First-principles data

crystal & theory & remark & standard deviation over sites of the Fermi level, counted upwards from the conduction band minimum, at which the ion takes two electrons and parts into a neutral O vacancy and a distant ion (charge +1) [eV] \\
\hline
substitutional chlorine impurity (Cl_O) in low-density (5.53 g cm⁻³) amorphous InGaZnO4 & r²SCAN & a learned potential made the glass; not checked against measurements; the sites that gave a value needn't be typical; some of the neutral vacancies are shallow in r2SCAN, and may ionise in a larger cell & 0.14 \\
F_O defect in a-In-Ga-Zn-O with a cation ratio of In:Ga:Zn = 3:1:1 & HISS & a learned potential made the glass; not checked against measurements; the sites that gave a value needn't be typical; some of the neutral vacancies are shallow in r2SCAN, and may ionise in a larger cell & 0.38 \\